Q: What does HSE06 on r2SCAN+rVV10 geometries give for a free-standing Hf₀.₅Zr₀.₅O₂ slab (parent phase: polar orthorhombic Pca21, orientation: (101), cation layers: 8) (polar direction c, Hf/Zr/Hf/Zr plane sequence, per 37 Å² cell the positive face gains 1 F⁻ and the negative face an equal number of H⁺) (remark: not checked against measurements; sensitive to the arrangement of H)?
A: The electron potential energy in vacuum outside the positive polar surface minus that outside the negative one is 0.95 eV and the ΔIP vs. bare film (bulk VBM reference, mean of both surfaces) is -0.11 eV.